Task: estimate the r²SCAN on HSE06 geometries result for interstitial Ta in 4H-SiC (P63mc) (4H polytype, charge 0, spin 1/2, about C3v symmetry, nucleus: C with 4 Si at 1.79 to 2.00 Å and 1 Ta at 2.20 Å, 2.2 Å from the atom with the most spin, mean of 3 alike) (remark: in a test radical the isotropic part was over 25% off the all-electron value).
Answer: isotropic ¹³C hyperfine coupling a 9.10 MHz and axial ¹³C hyperfine coupling b (A∥ = a + 2b) 4.45 MHz